DFT results

bilayer of ZrSSe (S-Zr-Se from the bottom) in AbC CbA stacking, stacking order: bottom → top, anions: uppercase / HSE06-D3(BJ) on r2SCAN+rVV10 geometries (remark: not checked against measurements) / electrostatic potential offset between vacuum plateaus (top minus bottom) -131.3 mV
bilayer of GaSe-type GaInSe2 (Se-Ga-In-Se from the bottom) in AbbA CaaC stacking, stacking order: bottom → top, anions: uppercase / rev-vdW-DF2 (remark: not checked against measurements) / electrostatic potential offset between vacuum plateaus (top minus bottom) -359.6 mV / rigid-layer shear (C) mode frequency 12.5 cm⁻¹ / interlayer breathing mode of rigid layers 23.7 cm⁻¹
ZrSSe (Se-Zr-S from the bottom) on ZrS2 bilayer midway between AbC AbC and AbC BcA stacking, stacking order: bottom → top, anions: uppercase, in-plane lattices: strained to match / HSE06-D3(BJ) on r2SCAN+rVV10 geometries (remark: not checked against measurements) / electrostatic potential offset between vacuum plateaus (top minus bottom) 46.8 mV
bilayer of GaSe-type GaInSe2 (Se-In-Ga-Se from the bottom) on ZrSe2 in AbC AccA stacking, stacking order: bottom → top, anions: uppercase, in-plane lattices: strained to match / HSE06-D3(BJ) on r2SCAN+rVV10 geometries (remark: not checked against measurements) / electrostatic potential offset between vacuum plateaus (top minus bottom) 309.4 mV
PtSe2-supported ZrSSe layer (Se-Zr-S upward) in AbC CaB registry, stacking order: bottom → top, anions: uppercase, in-plane lattices: strained to match / rev-vdW-DF2 (remark: not checked against measurements) / electrostatic potential offset between vacuum plateaus (top minus bottom) -96.3 mV
5-layer stack of H-MoTe2 in AbA BcB CaC BcB AbA stacking, stacking order: bottom → top, anions: uppercase / HSE06-D3(BJ) on r2SCAN+rVV10 geometries (remark: not checked against measurements) / electrostatic potential offset between vacuum plateaus (top minus bottom) 0.0 mV / P_2D (out of plane, positive upward) 0.000 pC/m
antiparallel bilayer MgBr2 with AbC AcB stacking, stacking order: bottom → top, anions: uppercase / optB86b-vdW (remark: not checked against measurements) / electrostatic potential offset between vacuum plateaus (top minus bottom) -2.2 mV / rigid-layer shear (C) mode frequency 14.7 cm⁻¹ / interlayer breathing mode of rigid layers 31.8 cm⁻¹ / V_top − V_bottom (mean electrostatic potential at each layer's atoms) -1.9 mV
a bilayer of H-MoSeTe (Se-Mo-Te from the bottom) in AbA BcB stacking, sites lettered from the bottom, anions in capitals / rev-vdW-DF2 (remark: not checked against measurements) / electrostatic potential offset between vacuum plateaus (top minus bottom) 1215.2 mV / rigid-layer shear (C) mode frequency 17.8 cm⁻¹ / interlayer breathing mode of rigid layers 27.5 cm⁻¹
bilayer of GaSe-type Ga2SSe (S-Ga-Ga-Se from the bottom) on ZrS2 in AbC BccB stacking, stacking order: bottom → top, anions: uppercase, in-plane lattices: strained to match / optB86b-vdW (remark: not checked against measurements) / electrostatic potential offset between vacuum plateaus (top minus bottom) 281.7 mV / rigid-layer shear (C) mode frequency 13.4 cm⁻¹ / interlayer breathing mode of rigid layers 33.2 cm⁻¹
pair of parallel-oriented WSi2N4 septuple layers stacked AbBcBbA BcCaCcB from bottom to top, +4% in-plane biaxial strain, sites labeled bottom to top, uppercase for anions and lowercase for cations / HSE06-D3(BJ) on r2SCAN+rVV10 geometries (remark: not checked against measurements) / electrostatic potential offset between vacuum plateaus (top minus bottom) 199.4 mV
a parallel bilayer of GaSe-type AlS on PtS2 in AbC AbbA stacking, sites lettered from the bottom, anions in capitals, strained to a common lattice / HSE06-D3(BJ) on r2SCAN+rVV10 geometries (remark: not checked against measurements) / electrostatic potential offset between vacuum plateaus (top minus bottom) 165.5 mV
a bilayer of ZrSSe (Se-Zr-S from the bottom) on SnS2 in AbC AcB stacking, sites lettered from the bottom, anions in capitals, strained to a common lattice / HSE06-D3(BJ) on r2SCAN+rVV10 geometries (remark: not checked against measurements) / electrostatic potential offset between vacuum plateaus (top minus bottom) 96.0 mV